Simulation summary

Bi diffusion along the Σ11 (113)[1-10] symmetric tilt grain boundary in fcc Ir by DFT-r2SCAN (remark: this method missed its lab check) -> migration energy of the substitutional bismuth–iridium vacancy complex along [1-10] 2.66 eV, migration energy of the substitutional bismuth–iridium vacancy complex along [33-2] 3.51 eV
(101) surface of α-cristobalite SiO2 with 4.9 Q³ silanols per nm², reaction Y-O-H* + SiMe3(NMe2) → Y-O-SiMe3* + HNMe2 (next cycle's ligand exchange; following O-H* + YCp3 → O-Y(C5H5)2* + CpH and then O-Y(C5H5)2* + H2O → O-Y(C5H5)(OH)* + CpH and then O-Y(C5H5)(OH)* + H2O → O-Y(OH)2* + CpH; the grafted Y is bonded to three O and one OH of the surface), 1.63 nm² surface cell by rev-vdW-DF2//r2SCAN+rVV10 (remark: r2SCAN+rVV10 missed its lab check on barriers; a barrierless path may exist; a surface group had already gained or lost an atom, unlike in the equation; the reference surface relaxed to a lower form; the starting fragment isn't quite the equation's) -> transition-state energy above the adsorbed reactants 1.40 eV, ΔE‡ relative to separated reactants 0.58 eV, E(TS) − E(adsorbed products) 1.73 eV, effective activation barrier E_eff (maximum height of any state above any preceding state, desorption included) 1.40 eV
anatase titania, Bi at the Ti position (Bi_Ti), overall spin moment 1 μB when the defect charge is 0, 0 μB when it is -1 by HSE06 + one-dimensional multiphonon theory (remark: one charge is never the lowest (negative U); the host also self-traps holes; other routes probably dominate; such values missed their lab check badly, and real capture can be far faster) -> direct nonradiative multiphonon hole capture cross section at T = 300 K, initial charge state -1 3e-22 cm², direct nonradiative multiphonon hole capture cross section at T = 150 K, initial charge state -1 2.1e-22 cm², direct nonradiative multiphonon hole capture cross section at T = 450 K, initial charge state -1 8e-22 cm², nonradiative hole capture coefficient at 300 K, direct multiphonon emission, for a centre initially in charge state -1 2.8e-15 cm³/s, local Arrhenius activation energy of the cross-section for capturing a hole at charge -1, near 300 K 0.04 eV
amorphous In-Ga oxide (In:Ga = 1:2), O atom (bonded to 1 In and 3 Ga at 1.86 to 2.32 Å), defect-free, quenched sample 6 by DFT-r2SCAN (remark: such values missed their lab check; a learned potential made the glass) -> C_Q (e²qQ/h) of ¹⁷O -4.46 MHz, EFG tensor asymmetry 0.66
N on O's site near the interface of amorphous SiO2 on amorphous InGaZnO4, 2.5 Å into the amorphous InGaZnO4 from interface 1, at a site bonded to 1 Ga + 1 In + 1 Zn by TASK (remark: one site in one model; a metastable level in HSE06; the glass itself may hold the carrier; includes a wider rearrangement of the stack; not converged with the cell's size; the same calculation in HSE06 missed its lab check) -> E(+1/0) − E_V, with E_V of amorphous InGaZnO4 0.41 eV
osmium (Os) (P6_3/mmc), N interstitial migration by PBEsol on rescaled r2SCAN geometries (remark: the same calculation in r2SCAN missed its lab check on diffusivities; reaching this path from the most stable site may cost more) -> diffusion barrier along [001] without ZPE correction 1.15 eV, activation energy for migration parallel to [001] including r2SCAN zero-point energy 1.11 eV
Sn on B's site beside O on N's site in free-standing monolayer h-BN by DFT-HSE06 (remark: such sites, shapes and spins missed their lab check) -> net spin magnetic moment (q = +1) 1 μB, Sn–N bond length to the nearest neighbor (q = +1) 2.11 Å, Bader charge of the Sn atom in charge state +1 1.33 e, O–B bond length to the nearest neighbor (q = +1) 1.42 Å, Bader charge of the O atom in charge state +1 -1.61 e, net spin magnetic moment (q = 0) 0.0 μB
amorphous Si2N2O with 1.7 NH2, 3.4 OH and 3.4 NH per nm², etch step (*N)(*O)2Si(NH2) + HF(g) → (*N)(*O)2SiF + NH3(g) (HF replacing NH2), at the Si that starts bonded to O at 1.63, O at 1.64, N at 1.71 and N at 1.72 Å, whose 1.71 Å bond breaks, 1.18 nm² cell by RPBE//r2SCAN+rVV10 (remark: not checked against measurements; one patch of a glass that a learned potential made; one site of one small amorphous model; the surface is metastable, as it has a lower form) -> energy of adsorption before reaction (negative = favourable) -0.61 eV
hafnium zirconate (HfZrO4) (Pc), Ti-La pair (Ti_Hf–La_Hf), polar orthorhombic phase, Hf and Zr in alternate (001) planes, charge 0, spin 1/2, about C1 symmetry, nucleus: Zr with 7 O at 2.03 to 2.24 Å, 3.21 Å from the atom with the most spin by DFT-HSE06 (remark: hardly checked against measurements for such a metal; a lower, rearranged state exists; the isotropic part is numerically unsure by about 3 MHz; the isotropic part lacks core polarization) -> ⁹¹Zr hyperfine interaction tensor eigenvalue closest to zero 2.88 MHz, intermediate-magnitude principal value of the ⁹¹Zr hyperfine tensor 3.58 MHz, ⁹¹Zr hyperfine interaction tensor eigenvalue of greatest magnitude 3.95 MHz
the gas-phase dissociative ionization e⁻ + GeCl2(NHMe2) → GeCl2 + HNMe2⁺ + 2 e⁻ by CCSD(T)//ωB97X-D3(BJ) (remark: not checked against measurements) -> thermodynamic threshold (T = 0 K) 9.50 eV
amorphous In-Ga-Zn-O (In:Ga:Zn = 2:1:3), O atom (bonded to 1 In, 1 Ga and 1 Zn at 1.85 to 2.16 Å), melt-quench model no. 5, without defects by DFT-r2SCAN (remark: such values missed their lab check; a learned potential made the glass) -> C_Q (e²qQ/h) of ¹⁷O 5.08 MHz, EFG tensor asymmetry 0.45
sixfold-coordinated site on ScF3(100), reaction Sc(Me2amd)2* + F* + H(Me2amd)(g) → Sc(Me2amd)3* + HF(g) (Me2amd = N,N'-dimethylacetamidinate) at a top Sc atom (originally bonded to 6 F), surface unit cell of 1.62 nm² by rev-vdW-DF2//r2SCAN+rVV10 (remark: not checked against measurements; a state may be metastable) -> ΔE_uptake of the ligand 1.36 eV